HfZrO4 (HZO) (No. 7), defect pair of substitutional Sr on the Hf site and H in an interstitial position, polar orthorhombic, layer-by-layer Hf/Zr ordering on (001), defect charge -3 by r2SCAN (remark: such values missed their lab check, which had only other elements; the frozen core may make Hf's shifts 10 to 20% too large) => Hf 4f XPS binding energy shift from the pristine host (initial-state approximation, one atom 2.6 Å away from the defect center) -0.37 eV, Hf 4f XPS binding energy shift from the pristine host (initial-state approximation, one atom 3.7 Å away from the defect center) -0.35 eV
adsorbate-free GaN(10-10), band of the rock of CH3 bonded to Si (the 3rd highest in wavenumber of 3 such; one mode per cell) at the reacting site after the step SiMe3(NMe2) → SiMe3* + NMe2*, cell area 1.0 nm² by PBEsol (remark: not checked against measurements; the product may have lower forms; rough, from few k-points) => IR intensity per cell summed over both in-plane directions 3.3 km/mol
a-InGaZnO (In:Ga:Zn = 2:1:2), O atom (bonded to 2 Ga and 1 Zn at 1.82 to 2.01 Å), quenched, defect-free, sample ID 5 by r2SCAN (remark: such values missed their lab check; a learned potential made the glass) => ¹⁷O QCC (C_Q) 5.56 MHz, asymmetry η_Q of the quadrupole coupling tensor 0.26
Ge (Fd-3m) with Mg on 1.56% of the Ge sites (6.8×10²⁰ cm⁻³), periodic array of neutral dopants, at the undoped r2SCAN lattice, no spin-orbit coupling, conduction band edge taken at L by r2SCAN (remark: the same calculation in HSE06 missed its lab check; the band is ill-defined at some k-points; the Fermi level is uncertain) => blue shift of the absorption edge 0.715 eV
zinc blende silicon carbide, substitutional Cu on the Si site, 3C polytype, charge 0, spin 3/2, about Td symmetry, nucleus: Si with 4 C at 1.88 to 1.89 Å, 5.34 Å from the atom with the most spin, mean of 12 alike by r²SCAN on HSE06 geometries (remark: the isotropic part lacks core polarization) => isotropic hyperfine constant a(²⁹Si) 0.59 MHz, ²⁹Si anisotropic hyperfine parameter b (with A∥ = a + 2b) -0.06 MHz
gaseous TiFCl3, name: trichlorofluorotitanium by binary-encounter-Bethe (BEB) theory on G0W0 levels//ωB97X-D3(BJ) (remark: not checked against measurements) => maximum total electron-impact ionization cross section 14.0 Å², electron ionization (EI) cross-section peak energy 77 eV
the gas-phase ligand exchange GaH2(CH3) + BH3 → GaH3 + BH2CH3 by ωB97X-D3(BJ) => newly formed Ga–H bond distance in product 1 1.57 Å, Mayer bond order (MBO) of the newly formed Ga–H bond in the first product 0.96, partial atomic charge (Hirshfeld) on Ga in product 1 0.40 e, d(B–C) of the new bond in the second product 1.56 Å, MBO of the newly formed B–C bond in product 2 1.16, Hirshfeld (stockholder) charge on the second product's B atom 0.18 e
process NH2OH + SiF2(OH)(CH2SiH3) → SiH3(CH3) + SiF2(OH)(ONH2) in the aqueous phase, 1 mol dm⁻³ in pure water, undissociated forms, no explicit solvent by ωB97M-V/SMD//B3LYP-D4 (remark: checked against only a few measurements) => Gibbs free energy of reaction at 25 °C -69.7 kJ/mol, electronic energy difference ΔE_el (products minus reactants) -67.4 kJ/mol
amorphous In-Ga-Zn oxide (In:Ga:Zn = 3:2:1), O atom (bonded to 1 In and 2 Ga; 2.78 Å from the defect) at interstitial H (charge -1; as H on metal; nearest metals Ga at 1.5 Å, In at 2.3 Å, Ga at 3.4 Å, Ga at 3.7 Å and Zn at 3.8 Å) by LAK on r²SCAN geometries (remark: such values missed their lab check; a learned potential made the glass; usually not the lowest form at this charge; includes a lasting rearrangement of the glass) => ¹⁷O QCC (C_Q) 3.91 MHz
rutile germanium oxide, defect pair of substitutional Al on the Ge site and substitutional Si on the Ge site, charge -1, atom: O with 1 Si at 1.76 Å, 1 Ge at 1.88 Å and 1 Al at 1.89 Å, 1.8 Å from the defect by PBEsol ΔSCF on r²SCAN geometries (remark: such values missed their lab check) => O 1s XPS chemical shift relative to the defect-free host -0.60 eV
As-doped wurtzite AlN (2.08% anion substitution), unstrained Al48N47As supercell by HSE06 (remark: not checked against measurements) => unit-cell edge length a 3.123 Å, c-axis length 4.998 Å
CaTiO3 (perovskite, 8 f.u. cell, 6 Pb in place of Ca), Pmm2 (No. 25), one unstressed SQS cell, pseudocubic setting with a ≤ b ≤ c by PBEsol (remark: the same calculation in PBEsol on the r2SCAN+rVV10 structure missed its lab check; functionals give different forms of the perovskite cell) => ε_∞,aa 6.51, ε_∞ along b 6.46, electronic (ion-clamped) permittivity along c 5.95
Ge(100)-(2×1):H, one H per surface dimer atom, reaction Ge-H* + Zr(NMe2)4 → Ge-Zr(NMe2)3* + HNMe2 (ligand exchange on a hydrogen-ended surface), 1.28 nm² surface cell by r²SCAN+rVV10 => zero-point vibrational contribution to the activation energy out of the adsorbed precursor state -0.03 eV, zero-point correction to E_TS, with the separated reactants as the zero of energy -0.02 eV, ZPE correction to the adsorption energy of the unreacted adsorbed state 0.01 eV, ZPE correction to the reaction energy, separated reactants → separated products 0.12 eV
wurtzite aluminum nitride, defect pair of substitutional Be on the Al site and substitutional Ti on the Al site, charge +1, spin 1/2, about Cs symmetry, nucleus: Al with 4 N at 1.87 to 1.90 Å, 1.89 Å from the atom with the most spin, mean of 2 alike by DD-PBE0 on HSE06 geometries => aluminum-27 nuclear quadrupole coupling eQV_zz/h 4.87 MHz, atomic spin population (Voronoi partitioning) -0.002 electrons
a-InGaZnO (In:Ga:Zn = 1:4:1), O atom (neighbours Ga at 1.90 Å (which has 4 O), Ga at 1.92 Å (4 O), In at 2.08 Å (4 O); 2.44 Å from the defect) at an O vacancy (charge 0; the missing O was bonded to 3 Ga; nearest metals Ga at 1.4 Å, Ga at 1.7 Å, Ga at 2.0 Å, Ga at 3.3 Å and Ga at 3.7 Å), convolved with a 1 eV broadening function, energies calibrated on the observed peak of ZnO by LAK with a full core hole on r²SCAN geometries (remark: not checked against measurements; a learned potential made the glass; includes a lasting rearrangement of the glass) => O K-edge absorption cross section at the 1st of 4 peaks 1.09 Mb, O K-edge XAS peak cross-section (peak 2 of 4) 0.86 Mb, peak absorption cross section σ_peak at the oxygen K edge (3rd peak out of 4) 1.21 Mb, photoabsorption cross-section σ at O K-edge peak 4 of 4 0.38 Mb
a-InGaZnO (In:Ga:Zn = 5:1:6), O atom (bonded to 2 In and 2 Zn; 3.71 Å from the defect) at an O vacancy (charge 0; the missing O was bonded to 2 In and 1 Ga; nearest metals In at 1.6 Å, Ga at 1.7 Å, In at 2.4 Å, Zn at 3.3 Å and In at 3.6 Å) by r2SCAN (remark: not checked against measurements; a learned potential made the glass; it may ionize in a larger cell; with the core hole its sign may differ) => O 1s binding energy shift without final-state effects, relative to the O average in the defect-free film 0.27 eV, initial-state ΔBE(O 1s) vs. the same atom without the defect -0.09 eV
an extra Ti atom in amorphous Si3N4, charge 0, mean over cells by r²SCAN+rVV10 on r²SCAN geometries (remark: not checked against measurements; a learned potential made the glass; the guest binds to a flaw of the glass in some cells; a lower path may be missing; charge or spin leaves the guest in some cells) => ΔE‡ for 10 Å migration from the lowest-energy site 3.90 eV
MgO2Zn (No. 26), substitutional Re on the Zn site, alloy with ordered site occupancies by r²SCAN with HSE06 band edges (remark: an unsure finite-size correction) => zero-phonon line for hole capture in charge state +2 2.09 eV, Franck–Condon relaxation energy on hole trapping by the +2 charge state 0.92 eV, ⟨ħω⟩ (h⁺ capture, initial q = +2) 69 meV, HR factor S, lower limit (h⁺ capture, charge state +2) 13.3, classical barrier for nonradiative hole capture in charge state +2 0.37 eV, emission bandwidth at room temperature for hole capture by a center of charge +2 0.64 eV
amorphous In-Ga-Zn oxide (In:Ga:Zn = 2:3:1), O vacancy holding one H (charge -1; with two electrons trapped on metals) by r2SCAN (remark: not checked against measurements; a learned potential made the glass; without the cell's charged background, about 0.2 eV higher per unit of positive charge; with the core hole its sign may differ; some sites may ionize in a larger cell; some sites aren't minima in HSE06; some sites include a lasting rearrangement of the glass; most sites are probably less stable than at charge +1) => initial-state O 1s core-electron binding energy shift (ΔCEBE) from the same atoms in the defect-free host, averaged over O within 4 Å of the defect, mean of 30 sites sampled -0.05 eV, minimum over 30 defect sites of the mean initial-state O 1s core-level binding-energy shift of O atoms within 4 Å of the defect, relative to the same atoms without the defect -0.21 eV, defect-induced change in the average initial-state 1s binding energy of the same oxygen atoms within 4 Å of the defect (maximum across 30 sites) 0.12 eV
a-InGaZnO (In:Ga:Zn = 4:1:1), Ga atom (bonded to 5 O at 1.91 to 1.99 Å), quenched, defect-free, sample ID 5 by HSE06 on r²SCAN geometries (remark: such values missed their lab check; a learned potential made the glass) => quadrupole interaction constant C_Q of the ⁷¹Ga nucleus 10.1 MHz
aqueous Si–Si hydrolysis of the silicon model cluster Si(SiH3)2(OH)–SiH3, pure water, 6 explicit water molecules added, via the associative pathway by ωB97M-V/SMD//B3LYP-D4 (remark: this method missed its lab check) => TS2 free energy referenced to the free reactants (H-transfer step, T = 25 °C) 95.4 kJ/mol
HCOOH adsorbed on Mo(110) precovered with 2.7 CH2CHCH2 per nm², 1.12 nm² cell by rev-vdW-DF2 (remark: this method missed its lab check on clean surfaces) => E_ad (negative = bound) -1.51 eV, weakening of adsorption relative to the clean surface (positive if weaker) 0.18 eV
HfO2 (monoclinic, (001) orientation) between TiN(111) electrode layers, Ti atom (bonded to 3 N at 2.01 to 2.10 Å and 2 O at 2.02 to 2.19 Å; 2.0 Å from the defect's centre; in the electrode's outer plane) at an O vacancy (0.9 Å outside the electrode's outer plane) in a stack by r²SCAN ΔSCF (remark: atoms' shifts narrowly missed their lab check; one small model of the interface) => defect-induced shift in the Ti 2p binding energy of the same atom -0.34 eV
gaseous TaCl4(hfac)⁺, doublet, cation of: tetrachloro(hexafluoroacetylacetonato)tantalum by ωB97X-D3(BJ) => distance from the Ta centre to the nearest ligand Cl atom 2.218 Å, longest centre–ligand distance r_max(Ta–Cl) 2.288 Å, centre-to-ligand Ta–O distance 2.275 Å, smallest angle between two Ta–Cl bonds at the same Ta atom 99 °, max. bond angle Cl-Ta-Cl 152 °, narrowest Cl–Ta–O angle 79 °
Nb_4/hydroxylated α-Al2O3(0001) with 15.3 μ-OH per nm², most stable horizontal arrangement by r²SCAN+rVV10 (remark: may include a change of the surface itself) => smallest Nb-Nb separation within the cluster 2.31 Å, closest contact with a surface O atom 2.28 Å, Bader net charge on the supported cluster (positive = electron-deficient) 0.38 e, cluster net spin magnetic moment from Hirshfeld analysis 2.0 μ_B, cluster adhesion energy referenced to the unrelaxed gas-phase cluster in its supported shape (positive means bound) 2.91 eV
a-InGaZnO (In:Ga:Zn = 1:1:2), Zn atom (neighbours O at 1.94, 1.99 and 2.04 Å; H at 1.64 Å; nearest metal Zn at 2.70 Å; 1.64 Å from the defect) at an O vacancy with one H 2.1 Å away (charge -1; as H on metal; the missing O was bonded to 2 Ga and 1 Zn; the metals nearest to the vacant site are Ga at 1.4 Å, Ga at 1.4 Å, Zn at 2.1 Å, In at 3.1 Å and Zn at 3.1 Å) by r2SCAN (remark: such values missed their lab check; a learned potential made the glass; metals trap two of the electrons, and in HSE06 such forms are almost never as stable as charge +1) => nuclear quadrupole coupling constant C_Q of ⁶⁷Zn -21.8 MHz, asymmetry η_Q of the quadrupole coupling tensor 0.48
single Ru atom adsorbed on the Co(0001) surface at 1/4 ML I coverage by RPBE (remark: the added element's arrangement is assumed) => nearest-neighbour distance to Co at the saddle point for the most facile hop 2.41 Å, perpendicular height at the transition state for the most favourable hop, referenced to the clean surface's highest atom -0.32 Å, atoms-in-molecules (AIM) charge at the saddle point of the minimum-barrier hop 0.07 e, absolute value of the Hirshfeld-projected spin moment on the adatom, easiest-hop TS 2.02 μ_B
2H-tungsten diselenide, substitutional Ti on the W site, spin-polarized, total moment 1 μB at charge state -1 and 0 μB at charge state -2 by HSE06 (remark: an unsure charge correction) => mass-weighted displacement ΔQ between charge states -1 and -2 1.13 amu^½ Å, maximum atomic displacement between charge states -1 and -2 0.04 Å
gaseous BCl2(OH), name: dichloro(hydroxy)borane by binary-encounter-Bethe (BEB) theory on G0W0 levels//ωB97X-D3(BJ) (remark: not checked against measurements) => electron-impact ionisation rate coefficient for Maxwellian electrons at kT = 2 eV 1.2e-16 m³/s, electron-impact ionisation rate coefficient for Maxwellian electrons at kT = 3 eV 1.3e-15 m³/s, electron-impact ionisation rate coefficient for Maxwellian electrons at kT = 5 eV 1.1e-14 m³/s, electron-impact ionisation rate coefficient for Maxwellian electrons at kT = 10 eV 6.3e-14 m³/s
zinc-blende InP (F-43m), In on P's site, charge -2 by r2SCAN (remark: such values missed their lab check, which had only other elements; one k-point can split like atoms by about 0.3 eV) => In 3d XPS binding energy shift from the pristine host (initial-state approximation, one atom 0.0 Å away from the defect center) -2.31 eV, average change in indium 3d binding energy from its perfect-crystal value for 4 atoms 2.6 Å from the defect center (initial-state approximation) -1.18 eV, average change in phosphorus 2p binding energy from its perfect-crystal value for 3 atoms 4.2 Å from the defect center (initial-state approximation) -0.54 eV, average change in phosphorus 2p binding energy from its perfect-crystal value for 8 atoms 4.3 Å from the defect center (initial-state approximation) -0.55 eV
amorphous Al2O3 between TaN(001) electrodes with 4.8 more O per nm², O atom (bonded to 3 Al at 1.79 to 1.97 Å; 2.6 Å from the defect's centre; 3.8 Å into the amorphous Al2O3 from the electrode's outer plane) at F on O's site (2.1 Å into the amorphous Al2O3 from the electrode's outer plane) in a stack by LAK ΔSCF on r²SCAN geometries (remark: atoms' shifts narrowly missed their lab check; one small model of the interface; the stack has a lower, rebuilt form; the oxide's binding energies are probably too high) => O 1s XPS peak position in binding energy (E_F = 0, calibrated to one measured peak) 532.06 eV
beta-Ga2O3 (C2/m), N on O's site next to Zn on Ga's site, charge +2, spin 1, on the Ga site with 4 O at a mean 1.84 Å and the O site with 3 Ga at a mean 1.91 Å, about C1 symmetry, nucleus: Ga with 5 O at 1.89 to 2.04 Å, 2.44 Å from the atom with the most spin by PBEsol on HSE06 geometries (remark: the ground state is unsure; the isotropic part lacks core polarization) => gallium-69 contact hyperfine constant 9.29 MHz, b(⁶⁹Ga) (axial hf term, A∥ = a + 2b) 4.20 MHz